TaS$_2$ [R$\bar{3}$m, no. 166], at 2 GPa
functional: M06-SX
calculated bandgap: 0.0 eV

CdSnSTe [Pm, no. 6]
functional: DFT-PBEsol
calculated bandgap: 0.0 eV

Hf$_3$NbFe$_4$ [P4/mmm, no. 123]
functional: DFT-HSE06
magnetization M: 0.2 Bohr magnetons per atom

Ni$_3$Au [P6$_3$/mmc, no. 194]
functional: DFT-HSE06
magnetization M: 0.7 Bohr magnetons per atom
lab value: Ni0.75Au0.25 (alloy, Fm-3m): saturation moment per atom 0.32 μB (quenched solid solution, from saturation magnetisation extrapolated to 0 K)

InCuO [Cmme, no. 67], at 7.5 GPa
functional: DFT-PBEsol
calculated bandgap: 0.0 eV

FeIrNiAl [Pmmm]
functional: PET-OMat-S (machine-learned potential)
Hill-averaged shear modulus G$_H$: 76.85 GPa
modulus of elasticity (Hill average): 202.9 GPa
Voigt-Reuss-Hill Poisson ratio ν$_{VRH}$: 0.320
v$_L$ (polycrystal): 5.175 km s⁻¹
transverse wave speed c$_T$ in a polycrystalline solid: 2.662 km s⁻¹
Debye temperature from elastic constants: 379.7 K

Ga$_5$AsSb$_4$ [I$\bar{4}$, no. 82], +1.5% biaxial strain in the (110) plane, other dimensions held
functional: MACE-MPA-0 (machine-learned potential)
E(ε) − E(0): 4.453 meV atom⁻¹
⟨σ$_∥$⟩ (tension positive): 1.614 GPa

Mn$_4$Hg$_2$S$_5$Se [P3m1, no. 156]
functional: PET-OMat-S (machine-learned potential)
bulk modulus B: 55 GPa

Ba$_2$AlBiO$_6$ [Fm$\bar{3}$m, no. 225]
functional: DFT-PBEsol
Hill-averaged shear modulus G$_H$: 91.47 GPa
modulus of elasticity (Hill average): 225.2 GPa
C$_{11}$: 237.9 GPa
C$_{12}$: 90.41 GPa
C$_{44}$: 105.6 GPa
Voigt-Reuss-Hill Poisson ratio ν$_{VRH}$: 0.231

CdMn$_2$O$_4$ [Imma, no. 74]
functional: DFT-r2SCAN
remark: doubtful
electron band mass: 0.69 m0

Mo$_2$IrGe$_2$ [P4/mbm, no. 127]
functional: MACE-MPA-0 (machine-learned potential)
bulk modulus B: 214 GPa

K5CoSeO2 [P4/mmm]
functional: evGW0@r2SCAN
calculated bandgap: 1.0 eV